DFT results

compound & case & theory & remark & molecular adsorption energy (negative if bound) [eV] \\
\hline
amorphous HfO2 with 6.7 OH per nm² & tricarbonyl(trimethylenemethane)ruthenium adsorbed on a full inhibitor layer of ethanol (bound by EtOH + OH* → C2H5O* + H2O; 5.9 per nm²), 1.19 nm² cell & rev-vdW-DF2//r2SCAN+rVV10 & not checked against measurements; one patch of a glass that a learned potential made & -0.51 \\